Calculated properties

rhombohedral InCu (R-3m); r2SCAN+D3(BJ); calculated band gap 0.00 eV
hexagonal BiAgBa (P6_3/mmc), pressurized to 0.5 GPa; HSE; calculated band gap 0.00 eV
orthorhombic SnTi2O (Cmmm); RPBE; calculated band gap 0.00 eV
trigonal WNbS2Te2 (P3m1), +3% uniaxial deformation along [11-20]; rev-vdW-DF2; calculated band gap 0.00 eV
tetragonal Ga2AlAs3 (I-4m2), at the lattice parameters of AlGa2P3; HSE06@PBE; calculated band gap 1.83 eV
SiS2-type BeCl2; GW (G₀W₀@PBE); calculated band gap 9.24 eV
LaNbSe4 (I41/a), -2% biaxial strain in the (001) plane; optB88-vdW; calculated band gap 0.73 eV
CuH4CoO4 (P-1), +1.6% uniaxial strain along [100]; HSE; calculated band gap 3.17 eV
trigonal SnW3S5Se3 (P3m1), [11-20] axis strained by -4.5%, remaining dimensions unchanged; DFT-LDA; calculated band gap 0.00 eV
orthorhombic SnSi2Ge3 (Imm2), (001) in-plane biaxial strain of +1.2%; GW (G₀W₀@PBE); calculated band gap 0.65 eV
K6MnSe4 (P63mc), spins ferromagnetic; r2SCAN0; calculated band gap 3.32 eV
cubic In4CuZnO8 (F-43m); PBE+D3(BJ); calculated band gap 0.00 eV
trigonal Bi2LaLi3 (P-3m1); revPBE (remark: doubtful: the gap is so narrow that the bands may be crossed or inverted); calculated band gap 0.12 eV
orthorhombic Sn2In2Pd3Co3 (Pmm2); PBE+rVV10L; calculated band gap 0.00 eV
monoclinic Tl3AsSe2S (Cm), pressurized to 2 GPa; GW (G₀W₀@PBEsol); calculated band gap 0.46 eV
trigonal ordered K0.5Li0.5NbSe2 (P-3m1), [11-20] axis strained by +3%, remaining dimensions unchanged; HSE06@PBE; calculated band gap 0.97 eV
HfGeSi4N8 (Pm), +2.25% uniaxial strain along [010], other dimensions held; GGA-PBEsol; calculated band gap 2.59 eV
monoclinic ordered Zr0.5Ti0.5Ta2Si6 (P2); GGA-PBEsol; calculated band gap 0.00 eV
hexagonal Ga2MnSiO6 (P-6m2); TPSS; calculated band gap 0.00 eV
cubic TiSrO3, pressurized to 6 GPa; GW (G₀W₀@PBE); calculated band gap 3.40 eV; vs observed: TiSrO3 (Pm-3m) at ambient pressure: band gap 3.2 eV (298 K)
CoAs2 (P21/c), +4.5% shear strain between [010] and [001]; r2SCANh (remark: doubtful: the step to a band edge, which was taken from another method's bands, may not hold here); calculated band gap 0.61 eV; vs observed: unstrained CoAs2 (P21/c): band gap 0.35 eV (thermal gap, approximate)
3R-WS2 (R3m); HSE06@PBE; calculated band gap 1.35 eV; vs observed: optical gap 2.07 eV (3R)
cubic TiGe (F-43m); GGA-PBEsol; calculated band gap 0.15 eV
orthorhombic Ca2Ge, (001)-plane biaxial strain: -1.5%, cell clamped out of plane; HSE06@PBE; calculated band gap 0.78 eV